- Cs<sub>2</sub>ReFBr<sub>5</sub> (I4mm, tetragonal), (100)-oriented surface, 11.2-Å-thick slab: HSE (remark: not the ground state) mean distance to the closest neighbouring atom 2.646 Å, vertical distance between the film's topmost and bottommost nuclei 11.01 Å, minimum atomic pair distance r<sub>min</sub> 1.934 Å
- Fe<sub>7</sub>Ga<sub>3</sub> (C2/m, monoclinic), (100)-oriented surface, 12.7-Å-thick slab: r²SCAN mean distance to the closest neighbouring atom 2.529 Å, vertical distance between the film's topmost and bottommost nuclei 11.57 Å, minimum atomic pair distance r<sub>min</sub> 2.486 Å
- VTiSi<sub>4</sub> (F222, orthorhombic), (110)-oriented surface, 4.0-Å-thick slab: GGA-PBEsol mean distance to the closest neighbouring atom 2.484 Å, vertical distance between the film's topmost and bottommost nuclei 2.334 Å, minimum atomic pair distance r<sub>min</sub> 2.438 Å
- La<sub>4</sub>AuAg<sub>2</sub>Ga (R-3m, rhombohedral), (11-20)-oriented surface, 7.9-Å-thick slab: r²SCAN mean distance to the closest neighbouring atom 3.163 Å, vertical distance between the film's topmost and bottommost nuclei 5.449 Å, minimum atomic pair distance r<sub>min</sub> 3.051 Å
- AcLaS<sub>4</sub> (Cm, monoclinic), (010)-oriented surface, 5.2-Å-thick slab: HSE mean distance to the closest neighbouring atom 2.553 Å, vertical distance between the film's topmost and bottommost nuclei 2.957 Å, minimum atomic pair distance r<sub>min</sub> 2.126 Å
- orthorhombic plumbous chloride, (001)-oriented surface, 19.9-Å-thick slab: HSE mean distance to the closest neighbouring atom 2.802 Å, vertical distance between the film's topmost and bottommost nuclei 18.83 Å, minimum atomic pair distance r<sub>min</sub> 2.628 Å
- Zr<sub>3</sub>S (I-4, tetragonal), (100)-oriented surface, 10.7-Å-thick slab: r²SCAN mean distance to the closest neighbouring atom 2.671 Å, vertical distance between the film's topmost and bottommost nuclei 9.755 Å, minimum atomic pair distance r<sub>min</sub> 2.548 Å
- SrPd<sub>2</sub>Si<sub>2</sub>, (100)-oriented film, thickness ~8 Å, Pt replacing the outermost Pd atoms: GGA-PBEsol mean distance to the closest neighbouring atom 2.539 Å, distance between the outermost atomic planes 6.841 Å, nearest-neighbour distance from a substitution site to the rest of the slab 2.361 Å
- Ge<sub>3</sub>Si<sub>6</sub>C (R3m, rhombohedral), (11-20)-oriented surface, 7.5-Å-thick slab: GGA-PBEsol mean distance to the closest neighbouring atom 2.212 Å, vertical distance between the film's topmost and bottommost nuclei 6.831 Å, minimum atomic pair distance r<sub>min</sub> 1.807 Å
- SnGeSSe (P21/m), sheet, 1 layer: r2SCAN+rVV10 mean distance to the closest neighbouring atom 2.512 Å, distance between the outermost atomic planes 8.147 Å, lattice constant a 3.892 Å, unit cell dimension b 4.458 Å
- YScCSe (P6<sub>3</sub>mc, hexagonal), (11-20)-oriented surface, 3.6-Å-thick slab: r²SCAN mean distance to the closest neighbouring atom 2.289 Å, vertical distance between the film's topmost and bottommost nuclei 2.531 Å, minimum atomic pair distance r<sub>min</sub> 2.090 Å
- ordered InP<sub>0.75</sub>As<sub>0.25</sub> (P3m1, trigonal), (11-20)-oriented surface, 8.4-Å-thick slab: HSE mean distance to the closest neighbouring atom 2.530 Å, vertical distance between the film's topmost and bottommost nuclei 7.026 Å, minimum atomic pair distance r<sub>min</sub> 2.489 Å
- MgPt2Al (P4/mmm), (110) surface, 6.1 Å film: r²SCAN mean distance to the closest neighbouring atom 2.614 Å, vertical distance between the film's topmost and bottommost nuclei 4.417 Å, minimum atomic pair distance r<sub>min</sub> 2.475 Å
- Ta<sub>6</sub>Mo<sub>5</sub>Co (Immm, orthorhombic), (001)-oriented surface, 13.5-Å-thick slab: r²SCAN mean distance to the closest neighbouring atom 2.699 Å, vertical distance between the film's topmost and bottommost nuclei 11.27 Å, minimum atomic pair distance r<sub>min</sub> 2.635 Å
- Au8ZnAl2 (P-1), (001) surface, 13.2 Å film: r²SCAN mean distance to the closest neighbouring atom 2.582 Å, vertical distance between the film's topmost and bottommost nuclei 10.97 Å, minimum atomic pair distance r<sub>min</sub> 2.511 Å
- TaMn (Pm-3m, cubic), (110)-oriented surface, 6.4-Å-thick slab: r²SCAN mean distance to the closest neighbouring atom 2.618 Å, vertical distance between the film's topmost and bottommost nuclei 4.464 Å, minimum atomic pair distance r<sub>min</sub> 2.596 Å